Simulation summary

PBEsol predicts that Ge3C in R3m (-2.25% uniaxial strain along [11-20]) (remark: doubtful: the average over energy may be far from the value at the Fermi level itself, and can even change the other way) has a near-Fermi-level density of states (DOS, window half-width ≈ 0.2 eV) of 0.190 states/eV per atom.

MVS gives BaRh2Cu3 in P6/mmm (on the lattice of BaRh2Zn3) a near-Fermi-level density of states (DOS, window half-width ≈ 0.2 eV) of 0.972 states/eV per atom.

PBEsol predicts that LaRhAu2 in I4/mmm has a near-Fermi-level density of states (DOS, window half-width ≈ 0.2 eV) of 0.202 states/eV per atom, an average v_F of 6.452 10⁵ m/s, a polycrystalline shear modulus in the Voigt-Reuss-Hill approximation of 36.77 GPa, a modulus of elasticity (Hill average) of 101.0 GPa, an elastic modulus C11 of 163.8 GPa and an elastic modulus C12 of 141.6 GPa.

PBEsol predicts that Hf6N2O in P-31m (using the Ti6N2O cell parameters) has a near-Fermi-level density of states (DOS, window half-width ≈ 0.2 eV) of 0.644 states/eV per atom.

PBEsol predicts that Cd4Co in I4/m (biaxially strained by +0.75% in the (001) plane) has a near-Fermi-level density of states (DOS, window half-width ≈ 0.2 eV) of 0.480 states/eV per atom, an energy difference ΔE with respect to the unstrained lattice of 0.461 meV atom⁻¹ and a mean in-plane stress (negative in compression) of 0.527 GPa.

PBEsol predicts that InAl2PBi2 in P3m1 (using the InAl2PSb2 cell parameters) has a near-Fermi-level density of states (DOS, window half-width ≈ 0.2 eV) of 0.181 states/eV per atom.

r2SCAN gives BaCaSr4In2O2 in I4/mmm ([001]–[100] shear strain: +2.25%) a near-Fermi-level density of states (DOS, window half-width ≈ 0.2 eV) of 0.729 states/eV per atom, an energy difference ΔE with respect to the unstrained lattice of 1.583 meV atom⁻¹ and a tangential stress of 0.800 GPa.

PBEsol gives NaSe2F2 in C2/m a near-Fermi-level density of states (DOS, window half-width ≈ 0.2 eV) of 0.085 states/eV per atom, a polycrystalline shear modulus in the Voigt-Reuss-Hill approximation of 12.91 GPa, a modulus of elasticity (Hill average) of 33.01 GPa, a Poisson's ratio (Voigt–Reuss–Hill average) of 0.279, a longitudinal sound speed in the polycrystalline material of 3.255 km s⁻¹ and a speed of sound (shear waves, polycrystal) of 1.803 km s⁻¹.

HSE06 gives ZrNbN2 in P4/mmm a near-Fermi-level density of states (DOS, window half-width ≈ 0.2 eV) of 0.367 states/eV per atom and an average v_F of 9.674 10⁵ m/s.

r2SCAN+rVV10 gives VSnS2Se2 in P-3m1 a near-Fermi-level density of states (DOS, window half-width ≈ 0.2 eV) of 0.278 states/eV per atom, a near-E_F spin polarization of 86.12 % and a maximum site-projected spin moment of 1.388 Bohr magnetons.

LDA+SOC gives HfCu2In in Fm-3m a near-Fermi-level density of states (DOS, window half-width ≈ 0.2 eV) of 0.322 states/eV per atom and an average v_F of 7.194 10⁵ m/s.

PBEsol predicts that γ-TiCu (biaxially strained by +3% in the (110) plane) has a near-Fermi-level density of states (DOS, window half-width ≈ 0.2 eV) of 0.611 states/eV per atom, an average v_F of 3.880 10⁵ m/s, an energy difference ΔE with respect to the unstrained lattice of 19.70 meV atom⁻¹ and a mean in-plane stress (negative in compression) of 7.305 GPa.

r2SCAN+rVV10 gives Hf2RhCu3 in P4mm (under 16 GPa) a near-Fermi-level density of states (DOS, window half-width ≈ 0.2 eV) of 0.452 states/eV per atom.

HSE06 gives CaMgScWO6 in Cm a near-Fermi-level density of states (DOS, window half-width ≈ 0.2 eV) of 0.223 states/eV per atom.

r2SCAN predicts that PdMnO2 in R-3m has a near-Fermi-level density of states (DOS, window half-width ≈ 0.2 eV) of 0.497 states/eV per atom, an average v_F of 2.987 10⁵ m/s, a near-E_F spin polarization of 39.90 % and a maximum site-projected spin moment of 3.475 Bohr magnetons.

PBEsol predicts that VPdS2 in R-3m has a near-Fermi-level density of states (DOS, window half-width ≈ 0.2 eV) of 0.332 states/eV per atom, an average v_F of 4.364 10⁵ m/s, a polycrystalline shear modulus in the Voigt-Reuss-Hill approximation of 62.29 GPa, a modulus of elasticity (Hill average) of 161.1 GPa, an elastic modulus C11 of 192.9 GPa and an elastic modulus C12 of 47.83 GPa.

mBEEF predicts that YCo in Cmcm (using the YGe cell parameters) has a near-Fermi-level density of states (DOS, window half-width ≈ 0.2 eV) of 1.076 states/eV per atom, an average v_F of 2.525 10⁵ m/s, a near-E_F spin polarization of -42.11 % and a maximum site-projected spin moment of 1.481 Bohr magnetons.

PBEsol predicts that MgHg2S3 in Immm has a near-Fermi-level density of states (DOS, window half-width ≈ 0.2 eV) of 0.280 states/eV per atom, a polycrystalline shear modulus in the Voigt-Reuss-Hill approximation of 22.58 GPa, a modulus of elasticity (Hill average) of 61.85 GPa, a Poisson's ratio (Voigt–Reuss–Hill average) of 0.370, a longitudinal sound speed in the polycrystalline material of 3.856 km s⁻¹ and a speed of sound (shear waves, polycrystal) of 1.753 km s⁻¹.

TPSS gives Si3C in Imm2 (biaxially strained by -4.5% in the (001) plane) a near-Fermi-level density of states (DOS, window half-width ≈ 0.2 eV) of 0.213 states/eV per atom.

r2SCAN predicts that Nb5Mo3 in P4/mmm has a near-Fermi-level density of states (DOS, window half-width ≈ 0.2 eV) of 0.816 states/eV per atom.

vdW-DF-cx predicts that LaRuSn3 in I4mm has a near-Fermi-level density of states (DOS, window half-width ≈ 0.2 eV) of 0.410 states/eV per atom.

r2SCAN+rVV10 gives L12 Ni3In (uniaxial strain ∥ [001]: -2.4%) a near-Fermi-level density of states (DOS, window half-width ≈ 0.2 eV) of 0.694 states/eV per atom, an average v_F of 2.922 10⁵ m/s, a near-E_F spin polarization of -63.70 % and a maximum site-projected spin moment of 0.373 Bohr magnetons.

HSE06 predicts that Sr2NiCuP2 in P-6m2 has a near-Fermi-level density of states (DOS, window half-width ≈ 0.2 eV) of 0.184 states/eV per atom, a polycrystalline shear modulus in the Voigt-Reuss-Hill approximation of 42.64 GPa, a modulus of elasticity (Hill average) of 107.6 GPa, an elastic modulus C11 of 146.8 GPa, an elastic modulus C12 of 66.82 GPa and an elastic modulus C13 of 35.23 GPa.

r2SCAN-L predicts that TiNiCuZn in F-43m has a near-Fermi-level density of states (DOS, window half-width ≈ 0.2 eV) of 0.817 states/eV per atom and an average v_F of 2.954 10⁵ m/s.